Ru(0001) (clean surface), TaCl5 adsorbed on a full inhibitor layer of aniline (bound by aniline → C6H6N* + ½ H2; 1.9 per nm²), surface cell area 1.57 nm², p = 10 Pa; transition-state theory on rev-vdW-DF2//r2SCAN+rVV10 (remark: not checked against measurements; the inhibitors move aside, over an unknown barrier; with estimated vibrations); log10 of the equilibrium fractional coverage by the intact molecule at 400 °C, ignoring reactions: 0.0
BaGaGe [No. 194], structure optimized with r2SCAN; r2SCAN + Boltzmann transport with a constant mean free path (remark: this method missed its lab check); single-band carrier concentration at 295 K from the absolute value of the mean R<sub>H</sub>: 1.95 ×10²² cm⁻³; Hall mobility per nm of mean free path at 295 K: 1.28 cm²/Vs
(510) symmetric tilt boundary with a Σ13 misorientation about [001] in face-centred cubic Au; RPBE (remark: not checked against measurements); work of separation: 1.02 J/m2
gas-phase reaction ReO3(NH2) → ReO3 + NH2; ωB97M(2)//PBE0-D3(BJ) (remark: not checked against measurements); bond-breaking enthalpy at 298 K: 388.8 kJ mol⁻¹
bare m-WO<sub>3</sub>(001) surface, ordered monolayer of the sulfonic acid C6H6O3S (R-SO3H → RSO3* + H*, R = phenyl, H* on a surface anion), coverage 1.84 molecules nm⁻², 1 per surface cell; rev-vdW-DF2 (remark: protons moved, so the layer isn't quite the equation's product); avg. no. of bonds to substrate: 1 per molecule; distance from the adsorbed molecule's O to the surface W it is bonded to: 2.26 Å
P42/nmc HfO<sub>2</sub> containing 6.25 cation% Al, 3.12 cation% Ti and compensating vacancies on 1.56% of O sites, 0 GPa, Hf<sub>29</sub>Al<sub>2</sub>TiO<sub>63</sub> quasirandom supercell, single configuration; HSE06 (remark: the same calculation in r2SCAN+rVV10 missed its lab check; the tetragonal cell is distorted, and is tetragonal only on average); mean static k value at fixed strain: 28.0; minimum principal value of the static relative permittivity tensor at fixed strain: 19.0; intermediate principal clamped static permittivity ε^S: 30.8; largest principal static ε<sub>r</sub> at constant strain: 34.1
In-Ga-Zn oxide (amorphous, 1:1:4 metal atomic ratio), O atom (bonded to 2 Ga and 1 Zn; 2.81 Å from the defect) at interstitial H (charge -1; as H on metal; nearest metals Ga at 1.5 Å, In at 2.3 Å, Zn at 2.5 Å, Zn at 2.5 Å and Zn at 3.1 Å); r2SCAN (remark: such values missed their lab check; a learned potential made the glass; usually not the lowest form at this charge; includes a lasting rearrangement of the glass); ¹⁷O quadrupolar coupling constant C_Q: 4.93 MHz; quadrupolar asymmetry parameter η<sub>Q</sub>: 0.44
Sr in place of Zr at the 180° domain wall on (010) in polar orthorhombic (Pca21) ZrO2, with the tetragonal pattern reversed and the polar layers in register, which is locally Pbca, charge -2, defect at (0, 0, 0) of the non-polar parent's cell, one defect per 54 Å² of wall, wall moving with oxygen crossing the cation plane; PBEsol on r2SCAN+rVV10 geometries (remark: not checked against measurements; uncorrected for its images' field, which can attract the wall); barrier to the wall stepping through the defect in the more favorable direction: 0.650 eV; harder-direction activation barrier for a domain-wall step across the defect: 0.726 eV; ΔE<sub>barrier</sub> for the DW to pass the defect, overall, easier direction: 0.750 eV; overall activation energy for the domain wall to cross the defect, harder direction: 0.843 eV
Ni-site Ru in amorphous Ni<sub>60</sub>Nb<sub>40</sub>, site-averaged; PBEsol on r2SCAN geometries (remark: not checked against measurements; a learned potential made the glass; only 2 sites gave a value); ΔE<sub>sub</sub>, reference: bulk Ru, bulk Ni: 0.27 eV
La-doped anatase TiO<sub>2</sub> with 2 La substituting for Ti and 1 oxygen vacancy per 16 formula units, lowest-energy config. found, stress σ = 0, s.g. P1; DD-PBE0 on r2SCAN+rVV10 geometries (remark: not checked against measurements; the anatase cell is partly reconstructed; functionals give different space groups); calculated electronic band gap: 3.62 eV
an isolated pair of neutral Sc and Pt atoms, lowest electronic state found, the interaction energy over the bare nuclei's repulsion; scalar-relativistic r2SCAN (remark: not checked against measurements); Coulomb screening function at an internuclear distance of 0.7 Å: 0.0203; Coulomb screening function at an internuclear distance of 0.8 Å: 0.0134; Coulomb screening function at an internuclear distance of 0.9 Å: 0.00894
SiO2 on Si3N4, Si atom (bonded to 3 O at 1.62 to 1.64 Å and 1 Si at 2.35 Å; 1.3 Å from the defect's centre; 4.7 Å into the amorphous SiO2 from the interface) at an O vacancy (charge 0; 4.0 Å into the amorphous SiO2 from the interface) in a stack; r2SCAN ΔSCF on HSE06 geometries (remark: atoms' shifts narrowly missed their lab check; one small model of the interface; the frozen core made Si's shifts 12% too large in test molecules; includes this model's interface dipole); ΔBE(Si 2p) vs. the interior mean of defect-free amorphous Si<sub>3</sub>N<sub>4</sub>: 0.85 eV
one K atom on free-standing monolayer GaS with one S vacancy in the upper face; RPBE on r2SCAN+rVV10 geometries (remark: the same calculation in r2SCAN+rVV10 missed its lab check); E<sub>sheet</sub> + E<sub>free</sub> atom − E<sub>sheet</sub>+atom at the most stable site: 1.76 eV; energy at the global minimum site vs. adatom on the pristine sheet: -0.96 eV
aqueous-phase reaction of HF, aided by H<sub>3</sub>O⁺, with the silicon nitride model compound Si(NHSiH<sub>3</sub>)F<sub>2</sub>-NHSiH<sub>3</sub> to break the Si–N bond, associative route in 1 M pre-associated etchant with 3 extra explicit solvent waters; LC-ωPBE-D3(BJ)/SMD//B3LYP-D4 (remark: this method missed its lab check; a structure keeps a stray imaginary mode); free energy of TS1 (Si–F formation with H transfer) relative to the isolated reactants at 25 °C: 45.8 kJ mol⁻¹
a-InGaO (In:Ga = 1:2), O atom (bonded to 1 In and 2 Ga; 2.75 Å from the defect) at an O vacancy holding one H (charge +1; as H on metal; the missing O was bonded to 2 In and 1 Ga; nearest metals Ga at 1.9 Å, In at 2.2 Å, In at 2.4 Å, Ga at 3.0 Å and Ga at 3.4 Å); HSE06 on r2SCAN geometries (remark: such values missed their lab check; a learned potential made the glass); ¹⁷O quadrupolar coupling constant C_Q: 6.52 MHz
diamond cubic Si, substitutional boron dopant next to a substitutional gallium dopant (BSi–GaSi), charge -1, spin 1/2, about C3v symmetry, nucleus: Si with 4 Si at 2.36 Å, 6.47 Å from the atom with the most spin, mean of 3 alike; DD-PBE0 on HSE06 geometries (remark: probably depends on the cell's size); spin-up minus spin-down electron count in the atom's Voronoi cell: 0.011 electrons